Simulation summary

V2MgSe4 (C2/m) by r2SCAN+rVV10 => site magnetic moment (max.) 1.87 μB, magnetization 0.33 T, energy advantage of parallel spin alignment over the best alternative arrangement 5 meV per magnetic atom
VNbCa2O6 (P2_1/c) by r2SCAN+U => site magnetic moment (max.) 1.47 μB, magnetization 0.00 T, energy advantage of parallel spin alignment over the best alternative arrangement -5 meV per magnetic atom
GeVO4 (Cmmm) by r2SCAN+U => site magnetic moment (max.) 0.79 μB, magnetization 0.00 T, energy advantage of parallel spin alignment over the best alternative arrangement -12 meV per magnetic atom
IrLa2CaO6 (R-3) by r²SCAN (remark: the magnetic order is undecided) => site magnetic moment (max.) 0.49 μB, magnetization 0.08 T, energy advantage of parallel spin alignment over the best alternative arrangement 0.0 meV per magnetic atom